formula, symmetry, case, method, remark, formation energy [eV]
CdHg3ZnS5, "Cm, No. 8", "neutral interstitial H atom, 30 atoms per supercell, pure elements as reference", DFT-PBEsol, doubtful, 1.0
Fe3Pt, Pm-3n, "neutral Fe vacancy, 32-atom cell, Fe-rich", DFT-PBEsol, -, 1.5
skutterudite rhodium triphosphide, -, "neutral interstitial Ar atom, rhodium-rich, 32 atoms/cell", DFT (r2SCAN), -, 1.2
SnGe13, "P1, No. 1", "neutral Ge vacancy (site 2 of 13), tin-rich, 28 atoms/cell", optB88-vdW, doubtful: it includes the strain energy of another functional's geometry, 1.8
Zr2AgS4, I41/amd, "neutral S vacancy, 28-atom cell, from the pure elements", DFT-PBEsol, -, 3.2
Mg2Cd4S3Se3, "P2/m, No. 10", "neutral Mg vacancy, 24 atoms per supercell, pure elements as reference", DFT-PBEsol, -, 3.9
Mg2AsPO7, Cm, "neutral O vacancy (site 2 of 5), 55-atom cell, from the pure elements", MACE-MPA-0 (machine-learned potential), -, 3.0
filled skutterudite Co4SnSb12, -, "neutral Sb-on-Co antisite defect, 34 atoms per supercell, pure elements as reference", r²SCAN+rVV10, doubtful, 3.1
GeSi2, "P6_3/mmc, No. 194", "neutral Si vacancy (next to 4 Si), silicon-rich, 36 atoms/cell", optB86b-vdW, doubtful: it includes the strain energy of another functional's geometry, 3.0
CsH6AsC2Se2, "C2/c, No. 15", "neutral As vacancy, 48 atoms per supercell, pure elements as reference", MS1, doubtful: it includes the strain energy of another functional's geometry, 1.7
IrPt2CuAl8, "C222, No. 21", "neutral Pt vacancy (next to 8 Al and 2 Ir), 36 atoms per supercell, pure elements as reference", DFT-PBEsol, -, 2.1
CrCo7, "Fm-3m, No. 225", "neutral Cr vacancy, chromium-rich, 32 atoms/cell", DFT (r2SCAN), -, 0.8
InAl4As3Sb2, "Cm, No. 8", "neutral In-on-As antisite defect (site 2 of 3), 30 atoms per supercell, pure elements as reference", DFT (LDA), doubtful: it includes the strain energy of another functional's geometry, 2.8
Au5Sn2Sb2, "C2/m, No. 12", "neutral Sn-on-Sb antisite defect, 27 atoms per supercell, pure elements as reference", DFT (r2SCAN), -, -0.3
RhPdNi2Ge2, "P4mm, No. 99", "neutral Ge vacancy (next to 4 Ni, 1 Pd and 4 Rh), 24 atoms per supercell, pure elements as reference", r²SCAN+rVV10, -, 3.8
In2Ga4AlSb7, "Imm2, No. 44", "neutral Ga-on-In antisite defect, 28 atoms per supercell, pure elements as reference", r²SCAN+SOC, doubtful: it includes the strain energy of another functional's geometry, 0.0